DFT results

Formula & Symmetry & Case & Method & Remark & Result \\
\hline
orthorhombic Bi3RuO7 & C222_1 & - & DFT (r2SCAN) & - & volumetric mass density 8.90 g/cc; energy relative to competing phases 14 meV per atom; cohesive energy E_c 4.24 eV per atom \\
orthorhombic ZrCuGe & Pnma & - & DFT (r2SCAN) & - & G 79 GPa; elastic modulus 200 GPa \\
Li2FeScSi4O12 & C2 & - & r2SCAN+U & - & volumetric mass density 3.23 g/cc; energy relative to competing phases 2 meV per atom \\
Zr6ZnSb2 & P-62m & - & DFT (r2SCAN) & - & B_0 116 GPa \\
tetragonal NdCdSn & I4/mmm & - & r2SCAN, with independent particles & - & optical constant k of the film at 193 nm 2.18; index of refraction of the film at 193 nm 0.91; thickness giving an optical density (OD) of 3 at a wavelength of 193 nm 52 nm \\
tetragonal Al2BiAs & I-42d & - & r2SCAN+rVV10 & - & G 34 GPa; elastic modulus 86 GPa \\
Ti3PtN & Cmcm & - & DFT (r2SCAN) & - & cell volume per atom 13.7 A^3/atom \\
orthorhombic Ca5Al2Sb6 & Pbam & - & r2SCAN+rVV10 with independent particles and HSE06's gap, where absorption reaches 1 per μm & 0.44 eV above the gap & photon energy at α = 1 × 10⁴ cm⁻¹ 1.07 eV \\
orthorhombic HfMoAl & Cmcm & - & DFT (r2SCAN) & - & volumetric mass density 9.51 g/cc; energy relative to competing phases 7 meV per atom; cohesive energy E_c 5.55 eV per atom; DOS(E_F) 0.61 per eV per atom \\
monoclinic Ta2NiSe7(401) slab & C2/m & spin-paired calculation & r2SCAN+rVV10 & - & work function Φ 5.26 eV \\
orthorhombic In3AsP2(100) slab & Imm2 & - & DFT (r2SCAN) & - & valence band maximum below the vacuum level 5.30 eV \\
cubic Y3VO6 & Ia-3 & - & HSE06, on the structure from r2SCAN+U & - & ion-clamped dielectric constant 3.83 \\
orthorhombic gallium antimonate (GaSbO4) & Cmmm & - & r2SCANh, of the electrons alone, at long wavelengths & - & optical birefringence 0.135; RI 1.967 \\
orthorhombic Mn3NiP2 & Pmc2_1 & - & DFT (r2SCAN) & - & cell volume per atom 12.7 A^3/atom \\
monoclinic Ag2MgSiSe4 & Pc & temperature: 600, bands: hse06, carriers: electrons, doping: 19 & AMSET without the carriers' screening of phonons (r2SCAN's bands fitted to HSE06's, with spin-orbit coupling) & - & μ_e (AMSET, 600 K) 94 cm² V⁻¹ s⁻¹; electron drift mobility along the second-best axis at T = 600 K from AMSET 91 cm² V⁻¹ s⁻¹; relative contribution of polar optical phonons to electron scattering in the pure crystal at 600 K 95 %; electron POP scattering rate at 600 K (undoped crystal) 90.1 per ps; μ_n from AMSET at 600 K and 10¹⁹ electrons/cm³ 73 cm² V⁻¹ s⁻¹; AMSET n-type conductivity at 600 K for n = 10¹⁹ cm⁻³ 117 S/cm \\
cubic Sc3TlO & Pm-3m & - & r2SCAN+rVV10 & - & ΔE_f -1.58 eV per atom \\